Formula; Space group; Case; Method; Result
NaBaZr2O6; P4/mmm; on the lattice of NaBaNb2O6; r2SCAN meta-GGA; density of states within about 0.2 eV of the Fermi level 0.657 states/eV per atom
YScZnNi; F-43m, cubic; -; r2SCAN meta-GGA; "density of states within about 0.2 eV of the Fermi level 0.624 states/eV per atom; mean Fermi velocity 4.305 10⁵ m/s; Drude plasma energy (mean over directions) 4.177 eV; resistivity times mean free path, ρλ (mean over directions) 13.70 10⁻¹⁶ Ω m²"
BaMgCu2P2; P-3m1, trigonal; -; optB86b-vdW; density of states within about 0.2 eV of the Fermi level 0.114 states/eV per atom
LaIr2Zn2; I4/mmm, tetragonal; -; vdW-DF; density of states within about 0.2 eV of the Fermi level 0.419 states/eV per atom
V3Cr; Immm; -; MS-PBEl; "density of states within about 0.2 eV of the Fermi level 1.227 states/eV per atom; mean Fermi velocity 3.265 10⁵ m/s"
TiAg3; P6_3/mmc, hexagonal; -2% isotropic strain within the (0001) plane; r²SCAN-L; "density of states within about 0.2 eV of the Fermi level 0.866 states/eV per atom; spin polarisation near the Fermi level 39.96 %; largest spin moment on one atom 1.039 μB"
VPdNi2Ge2; P4mm, tetragonal; -; DFT-LDA; density of states within about 0.2 eV of the Fermi level 0.965 states/eV per atom
TiAgCu4; F-43m; -; GGA-PBEsol; "density of states within about 0.2 eV of the Fermi level 0.693 states/eV per atom; shear modulus (Hill average) 71.41 GPa; Young's modulus (Hill average) 186.2 GPa; elastic constant C11 239.0 GPa; elastic constant C12 117.5 GPa; elastic constant C44 79.56 GPa"
PdAuIn2; P4/mmm; at 10 GPa; WC; "density of states within about 0.2 eV of the Fermi level 0.243 states/eV per atom; mean Fermi velocity 11.23 10⁵ m/s"
Ru2HfGe2; I4/mmm, tetragonal; -; WC; density of states within about 0.2 eV of the Fermi level 0.362 states/eV per atom
Ti5Ir4Al; P4/mmm, tetragonal; -; r2SCAN meta-GGA; density of states within about 0.2 eV of the Fermi level 0.964 states/eV per atom
W2N; P6_3/mmc, hexagonal; +1.6% (0001) biaxial strain, out-of-plane dimension fixed; GGA-PBEsol; "density of states within about 0.2 eV of the Fermi level 0.671 states/eV per atom; energy relative to the unstrained cell 16.31 meV/atom; mean in-plane stress, positive in tension 13.07 GPa"